Simulation summary

| formula | space group | case | theory | result |
|---|---|---|---|---|
| ZrGeO4 | P2/c, no. 13 | lattice fixed to that of ZrTiO4 | PBE | mean distance to the closest neighbouring atom 1.952 Å; mean Ge-site bond distance (CN = 6) 1.974 Å |
| GeSiN2O | Cm, no. 8 | -1.5% biaxial (001) strain at constant perpendicular cell length | PBEsol | mean distance to the closest neighbouring atom 1.705 Å; minimum first-shell coordination distance d_min of Ge 1.759 Å; distance from germanium to the furthest atom in its first coordination sphere 1.831 Å |
| hafnium niobium oxide HfNbO4 | P-4m2, no. 115 | +2% strain along the [001] axis, no transverse cell relaxation | PBEsol | mean distance to the closest neighbouring atom 2.041 Å; minimum first-shell coordination distance d_min of Hf 2.052 Å; distance from hafnium to the furthest atom in its first coordination sphere 2.052 Å |
| polar orthorhombic ZrO2 | - | +3% strain along the [010] axis, no transverse cell relaxation | PBE | mean distance to the closest neighbouring atom 2.098 Å; minimum first-shell coordination distance d_min of Zr 2.075 Å; distance from zirconium to the furthest atom in its first coordination sphere 2.348 Å |
| tin silicide SnSi3 | P-3m1, no. 164 | -1.5% biaxial (10-10) strain at constant perpendicular cell length | PBEsol | mean distance to the closest neighbouring atom 2.389 Å; minimum first-shell coordination distance d_min of Si 2.330 Å; distance from silicon to the furthest atom in its first coordination sphere 2.564 Å |
| lead hafnium zirconium oxide Pb2HfZrO6 | P4/mmm, no. 123 | lattice fixed to that of Pb2TiZrO6 | PBE | mean distance to the closest neighbouring atom 2.205 Å; mean Hf-site bond distance (CN = 6) 2.040 Å |
| perovskite KMgF3 | Pm-3m, no. 221 | +3% biaxial (001) strain at constant perpendicular cell length | PBEsol | mean distance to the closest neighbouring atom 2.190 Å; minimum first-shell coordination distance d_min of Mg 1.993 Å; distance from magnesium to the furthest atom in its first coordination sphere 2.053 Å |
| NbTe2 | - | sheet, +1.2% biaxial strain in its plane | PBE | mean distance to the closest neighbouring atom 2.829 Å; thickness excluding van der Waals radii 3.653 Å; minimum first-shell coordination distance d_min of Nb 2.829 Å; distance from niobium to the furthest atom in its first coordination sphere 2.829 Å |